Within SevenNet-l3i5+D3(BJ) (machine-learned potential), the (11-20) surface of IGZO (R3m, No. 160) (5.0 Å film) is found to have a surface energy σ of 1.35 J m⁻².

The (11-20) surface of B3BiAsSb (P3m1) (3.7 Å film) was studied in PET-OMat-S (machine-learned potential), where its surface energy σ equals 0.74 J m⁻².

The (10-10) surface of LiC6 (P6/mmm) (11.2 Å film) was studied in DFT (PBEsol), where its surface energy σ equals 4.08 J m⁻².

The (0001) surface of W3Mn (R-3m, No. 166) (3.6 Å film) was studied in MACE-MPA-0 (machine-learned potential), where its surface energy σ equals 3.08 J m⁻².

The (100) surface of AgCoAl (I4mm, No. 107) (7.2 Å film) was studied in DFT (PBE) (remark: doubtful: it includes the strain energy of another functional's geometry), where its surface energy σ equals 1.87 J m⁻².

The (100) surface of diplatinum silicide (I4/mmm, No. 139) (11.9 Å film) was studied in PET-OMAD-S (machine-learned potential) (remark: doubtful), where its surface energy σ equals 1.62 J m⁻².

Within MS2, the (11-20) surface of CdHgSSe (R3m) (8.5 Å film) (remark: doubtful: it includes the strain energy of another functional's geometry) is found to have a surface energy σ of 0.24 J m⁻².

Within PET-OMat-S (machine-learned potential), the (010) surface of Nb5VN3 (Cm) (9.1 Å film) is found to have a surface energy σ of 2.40 J m⁻².

Within DFT (PBEsol), the (111) surface of AuBi2 (Fm-3m, No. 225) (8.2 Å film) (remark: doubtful: it includes the strain energy of another functional's geometry) is found to have a surface energy σ of 0.55 J m⁻².

The (010) surface of ZrHfO4 (Pmmn, No. 59) (5.3 Å film) was studied in r2SCAN meta-GGA, where its surface energy σ equals 1.95 J m⁻².

Within PET-OMAD-S (machine-learned potential), the (001) surface of MnP-type PdGe (Pnma) (12.4 Å film) is found to have a surface energy σ of 1.31 J m⁻².

Within DFT (PBE), the (111) surface of L12 Fe3Ga (4.2 Å film) is found to have a surface energy σ of 1.79 J m⁻².

Within DFT (PBEsol), the (010) surface of CoNiGeSi (Pmn2_1, No. 31) (5.3 Å film) (remark: doubtful: it includes the strain energy of another functional's geometry) is found to have a surface energy σ of 2.31 J m⁻².

The (101) surface of La2BiO2 (I4/mmm, No. 139) (11.6 Å film) was studied in SevenNet-0 (machine-learned potential), where its surface energy σ equals 0.48 J m⁻².

The (001) surface of Co3Ni2Si10 (C2/m, No. 12) (8.1 Å film) was studied in DFT (PBE), where its surface energy σ equals 1.94 J m⁻².

The (100) surface of tetragonal LaOCl (P4/nmm) (10.3 Å film) was studied in WC (remark: doubtful: it includes the strain energy of another functional's geometry), where its surface energy σ equals 0.82 J m⁻².